First-principles data

- Zr5Fe4Co [P4/mmm]: PBEsol+DMFT largest lasting moment of a d shell in the paramagnet 0.512 μB, largest instantaneous moment of a d shell 1.768 μB, mass enhancement of the quasiparticles 1.696